DFT results

When BaSrCaMgSi2O8(10-11) (P3m1) is calculated with r²SCAN, the surface energy is 1.30 J/m².
We ran r²SCAN+rVV10 on SrCu2GeS4(001) (I-42m) and found that its surface energy is 0.47 J/m².
We ran r²SCAN on ScAlF6 (R-3) and found that its density is 2.97 g/cm³, its energy above competing phases is -5 meV/atom and its cohesive energy is 5.68 eV/atom.
We ran r²SCAN on MgPd2Sn (Fm-3m) and found that its net moment is 0.00 μB per atom.